Within r2SCAN, KIF5(HF2) [Amm2] is found to have a crystallographic density D_x of 3.39 g/cc, a signed distance to the hull of all other phases (positive above) of 52 meV/atom and an energy of cohesion of 3.01 eV/atom.
Within r²SCAN+rVV10, B3O4Cl [P21] is found to have a crystallographic density D_x of 1.93 g/cc, a signed distance to the hull of all other phases (positive above) of 37 meV/atom and an energy of cohesion of 6.26 eV/atom.
Within r2SCAN, ScVCrH7 [Cmcm] is found to have a crystallographic density D_x of 3.84 g/cc, an energy of cohesion of 3.12 eV/atom and an electronic DOS g(E_F) of 0.208 per eV per atom.
Na2GeTeO6 [R-3] was studied in r2SCAN, where its crystallographic density D_x equals 5.45 g/cc and its energy of cohesion equals 4.10 eV/atom.